Calculated properties

interstitial B at the Σ5 (310)[001] symmetric tilt grain boundary in fluorite CoSi2, one solute atom per 0.89 nm²
functional: RPBE
remark: not checked against measurements; it's nearly two separate defects in one place
segregation energy from its most stable form, which pushes one Co off its site into an interstice, in bulk CoSi2 (negative if bound) (most stable site): -1.03 eV